According to optB88-vdW//rev-vdW-DF2, the reaction AlCl* → Al* + Cl* on Al-terminated Al3Ti(110) (remark: this method puts whole depositions too far uphill) has a reaction energy E_rxn, non-interacting separate adsorbates of 0.28 eV.

According to rev-vdW-DF2//r²SCAN+rVV10, the reaction GeCl2(g) → GeCl2* (addition to dangling bonds; the Ge atom bridges the two sites) at the two atoms of one dimer (bare Si and bare Si) on clean Si(001) 2×1 (periodic surface cell, 2.36 nm²) (remark: not checked against measurements; other bonds change too) has a product energy referenced to the separated reactants of -2.04 eV.

At the optB88-vdW//rev-vdW-DF2 level, the reaction MoO2(C2H5)F* → MoO2F* + C2H5* on Mo(110) (remark: this method puts whole depositions too far uphill) shows a reaction energy E_rxn, non-interacting separate adsorbates of -0.42 eV.

At the optB88-vdW//rev-vdW-DF2 level, the reaction H2* → 2 H* on Ni/Si-terminated NiSi(111) precovered with 2.6 Si per nm² (cell cross-section 1.16 nm^2) (remark: not checked against measurements) shows a reaction energy E_rxn, non-interacting separate adsorbates of -0.63 eV.

At the rev-vdW-DF2 on r²SCAN+rVV10 geometries level, the reaction B-N + H2 → B-H + H-N of one molecule with one B-N bond in amorphous SiBCN with 8% H (modelled as Si28B24N54C8H10) (at one 1.46 Å bond picked as typical, with the attacked B bonded to 2 N and 1 C, and the leaving N to 2 B and 1 Si at angles of 113° and 137° to the bond) (remark: the same calculation in r2SCAN+rVV10 missed its lab check on reaction energies; the glass is a bond-switching model; this glass's gap and easiest reactions may be those of defects) shows a reaction energy ΔE referenced to the isolated molecule and the bare glass, negative if favorable of -0.08 eV.

According to RPBE//rev-vdW-DF2, cyclo[CH(SiH2)CHCHCHCH]* → C5H5* + SiH2* on the Si-terminated IrSi(011) surface (b < a < c) (remark: not checked against measurements) has a reaction energy E_rxn, non-interacting separate adsorbates of 0.06 eV.

According to rev-vdW-DF2//r²SCAN+rVV10, the reaction O-H* + O-Hf(MeCp)2(OMe)* → (O)2Hf(MeCp)2* + MeOH (later ligand exchange; following O-H* + Hf(MeCp)2Me(OMe) → O-Hf(MeCp)2(OMe)* + CH4; the grafted Hf is bonded to one O of the surface) on amorphous SiO2 with 4.1 OH/nm² (periodic surface cell, 1.45 nm²) (remark: not checked against measurements; one patch of a glass that a learned potential made) has a reaction energy with products at infinite separation of 1.01 eV, a reaction energy to separated products at the most favourable site found of 0.61 eV, a reaction energy ΔE before by-product desorption, products adsorbed of 0.65 eV and an energy of desorption of the gaseous product of 0.36 eV.

At the RPBE//rev-vdW-DF2 level, the reaction Rh(MeCp)(chd)* → Rh(cyclo[C(CH2)CHCHCHCH])(chd)* + H* on Rh(211) (chd: 1,3-cyclohexadiene) (remark: this method puts whole depositions too far uphill; a bond is so stretched that an adsorbate may be little more than its pieces) shows a reaction energy E_rxn, non-interacting separate adsorbates of -1.53 eV.

According to rev-vdW-DF2, the reaction CCHCH2CHCCH2CH2CHO* → CCHCH2CCCH2CH2CHO* + H* on Ru(0001) (remark: not checked against measurements) has a reaction energy E_rxn, non-interacting separate adsorbates of -0.76 eV.

According to RPBE//rev-vdW-DF2, the elementary step CH3C(CH)O* → CH3C(C)O* + H* on the Si-terminated (011) surface of MnP-type RhSi (axes b < a < c) (remark: not checked against measurements) has a reaction energy E_rxn, non-interacting separate adsorbates of 0.82 eV.

According to ωB97M-V//r²SCAN+rVV10, the reaction [C4H9S]* + HfCl4 → Cl* + [C4H9S]HfCl3 at a full inhibitor layer of butanethiol (bound by BuSH + OH* → C4H9S* + H2O; 2.7 per nm²) on amorphous TiO2 with 4.1 OH/nm² (simulation cell cross-section 1.46 nm²) (remark: not checked against measurements; in the adsorbed product the ligand only bridges to the surface; one patch of a glass that a learned potential made) has a ΔE, separated reactants → adsorbed products of -1.45 eV.

According to optB88-vdW//rev-vdW-DF2, the AlI dissociation step on Al-terminated Al3Ta(110) (AlI(a) → Al(a) + I(a)) (remark: this method puts whole depositions too far uphill; the surface itself rearranges) has a reaction energy E_rxn, non-interacting separate adsorbates of -0.30 eV.

At the ωB97M-V//r²SCAN+rVV10 level, the reaction O-H* + Hf(MeCp)2Me(OMe) → O-Hf(MeCp)2(OMe)* + CH4 (Hf(MeCp)2Me(OMe) = methoxo(methyl)bis(methylcyclopentadienyl)hafnium) on amorphous HfO2 with 6.7 OH/nm² (simulation cell cross-section 1.19 nm²) (remark: not checked against measurements; one patch of a glass that a learned potential made) shows a ΔE, separated reactants → adsorbed products of -2.81 eV, a reaction energy from the separated reactants to the separated products of -2.46 eV and an energy required to desorb the gaseous product of 0.36 eV.

At the RPBE//rev-vdW-DF2 level, the reaction IrF6* + AlI2* → IrF5* + AlFI2* on Al/Ir-terminated IrAl(110) (remark: this method puts whole depositions too far uphill; the surface itself rearranges) shows a reaction energy E_rxn, non-interacting separate adsorbates of -3.45 eV.

According to r²SCAN+rVV10//rev-vdW-DF2, CH3N* → CH2N* + H* on Al/Rh-terminated RhAl(110) (remark: not checked against measurements) has a reaction energy E_rxn, non-interacting separate adsorbates of -0.07 eV.

According to optB88-vdW//rev-vdW-DF2, dissociation of adsorbed cyclo[CH2CH2CH2CH2CH2] into cyclo[CH2CH2CH2CH2CH]* and H* on Cu(111) (remark: not checked against measurements) has a reaction energy E_rxn, non-interacting separate adsorbates of 1.01 eV.

At the r²SCAN on r²SCAN+rVV10 geometries level, the reaction Si-N + H2O → Si-OH + H-N of one molecule with one Si-N bond in a-SiCN:H (39 at.% H, Si36N22C28H54) (attack at Si bearing 1 N and 3 C, one 1.77 Å bond chosen as representative, leaving N attached to 3 Si with its other bonds 113° and 119° from it) (remark: the same calculation in r2SCAN+rVV10 missed its lab check on reaction energies; the glass is a bond-switching model) shows a reaction energy ΔE referenced to the isolated molecule and the bare glass, negative if favorable of 0.49 eV.

At the r²SCAN+rVV10//rev-vdW-DF2 level, the step ScCl* + H* → Sc* + HCl* on the Al/Sc-terminated Al3Sc(111) surface (remark: this method puts whole depositions too far uphill) shows a reaction energy E_rxn, non-interacting separate adsorbates of 3.00 eV.

At the rev-vdW-DF2 level, the elementary step CNH* + * → CN* + H* on W(110) (remark: not checked against measurements) shows a reaction energy E_rxn, non-interacting separate adsorbates of -0.83 eV.

At the r²SCAN+rVV10//rev-vdW-DF2 level, the reaction SiH3Br* → SiH2Br* + H* on Si-terminated hexagonal MoSi2(10-11) (remark: not checked against measurements) shows a reaction energy E_rxn, non-interacting separate adsorbates of -0.96 eV.

According to optB88-vdW//rev-vdW-DF2, *CO2 → *CO + *O on RuAl(100) (Al-terminated) (remark: not checked against measurements) has a reaction energy E_rxn, non-interacting separate adsorbates of 0.27 eV.

At the r²SCAN+rVV10//rev-vdW-DF2 level, the reaction CH3CH* → CH2CH* + H* on Ni-terminated δ-Ni2Si(100) (axes b < a < c) (remark: not checked against measurements) shows a reaction energy E_rxn, non-interacting separate adsorbates of -0.12 eV.

According to RPBE//rev-vdW-DF2, the reaction HCO* → CO* + H* on Si-terminated C54-TiSi2(111) (remark: not checked against measurements) has a reaction energy E_rxn, non-interacting separate adsorbates of -0.34 eV.

At the optB88-vdW//rev-vdW-DF2 level, the elementary step IrF2* + * → IrF* + F* on Ir(211) (remark: this method puts whole depositions too far uphill) shows a reaction energy E_rxn, non-interacting separate adsorbates of -0.79 eV.

According to rev-vdW-DF2//r²SCAN+rVV10, the reaction O-H* + Ru(tmm)(CO)3 → O-Ru(CO)3(tmm·H)* (Ru(tmm)(CO)3 = tricarbonyl(trimethylenemethane)ruthenium) at a full inhibitor layer of aniline (bound by aniline + OH* → C6H6N* + H2O; 4.2 per nm²), less one molecule per cell, on Cu2O(100) with a bridging OH density of 5.6 nm⁻², as a model of the native oxide on Cu (simulation cell cross-section 1.43 nm²) (remark: not checked against measurements) has a ΔE, separated reactants → adsorbed products of 0.80 eV.

According to optB88-vdW//rev-vdW-DF2, the reaction SiF3* → SiF2* + F* on Si-terminated NiSi2(111) (remark: not checked against measurements) has a reaction energy E_rxn, non-interacting separate adsorbates of 0.37 eV.

According to optB88-vdW//rev-vdW-DF2, the conversion of adsorbed Ti(NH)F4 to adsorbed Ti(HF)NF3 on the N/Ti-terminated TiN(100) surface (remark: this method puts whole depositions too far uphill) has a reaction energy E_rxn, non-interacting separate adsorbates of 1.65 eV.

At the r²SCAN+rVV10//rev-vdW-DF2 level, TiI2_ad → TiI_ad + I_ad on Al-terminated γ-TiAl (110) (remark: this method puts whole depositions too far uphill; the energy of spin polarization is rev-vdW-DF2's; the slab's lower magnetic state isn't used) shows a reaction energy E_rxn, non-interacting separate adsorbates of 0.74 eV.

According to r²SCAN+rVV10//rev-vdW-DF2, the reaction Ta(N(CH3)2)* + H* → Ta* + HN(CH3)2* on N-terminated ε-TaN(10-11) (remark: this method puts whole depositions too far uphill) has a reaction energy E_rxn, non-interacting separate adsorbates of 1.39 eV.

At the rev-vdW-DF2 level, the reaction RuH2(PF3)3* → RuH(PF3)3* + H* on Ru/Si-terminated CsCl-type RuSi(110) (remark: this method puts whole depositions too far uphill) shows a reaction energy E_rxn, non-interacting separate adsorbates of -0.28 eV.

According to ωB97M-V//r²SCAN+rVV10, the reaction [C2H5O]* + HfCl4 → Cl* + [C2H5O]HfCl3* at a full inhibitor layer of ethanol (bound by EtOH + OH* → C2H5O* + H2O; 4.5 per nm²) on monoclinic ZrO2(-111), hydroxylated (4.5 bridging OH per nm²) (simulation cell cross-section 1.33 nm²) (remark: not checked against measurements; in the adsorbed product the ligand only bridges to the surface; other bonds change too) has a ΔE, separated reactants → adsorbed products of -2.87 eV.

At the rev-vdW-DF2//r²SCAN+rVV10 level, the etch step *Ti + *Cl → TiCl(g) (the Ti is an adatom, and takes Cl from the terrace) on Ti(0001) with 0.8 Cl per nm² on its terrace (1.19 nm² cell) (remark: not checked against measurements; its electronic state is in doubt; r2SCAN+rVV10's magnetism here may be an artefact; the open-shell product is less sure) shows a ΔE_rxn (to separated products) of 4.94 eV and a ΔE_des of the gaseous product of 4.86 eV.